near-interfacial H_i defect in an a-SiO₂/a-InGaZnO₄ stack (amorphous InGaZnO₄ layer, 3.5 Å away from interface 1, bonded to 1 oxygen when the charge is +1 and to 1 gallium when it is -1) was studied in HSE06 (remark: one site in one model; one charge is only metastable; its depth differs with its charge; this method missed its lab check), where its (+1/-1) charge transition level above the a-InGaZnO₄ VBM equals 3.68 eV, its thermodynamic transition level (+1/-1), energy below the conduction band minimum of amorphous InGaZnO₄ equals -1.06 eV, its (+1/-1) charge transition level above the a-SiO₂ VBM equals 4.05 eV and its thermodynamic transition level (+1/-1), energy below the conduction band minimum of amorphous SiO₂ equals 3.42 eV.
Within TASK, an O vacancy with added H near the interface of amorphous Al2O3 on amorphous InGaZnO4 (1.4 Å into the amorphous Al2O3 from interface 2) (remark: one site in one model; the passivant doesn't stay bonded at the defect; includes a wider rearrangement of the stack; its depth differs with its charge; the same calculation in HSE06 missed its lab check) is found to have a (+3/+1) charge transition level above the a-InGaZnO₄ VBM of 1.78 eV.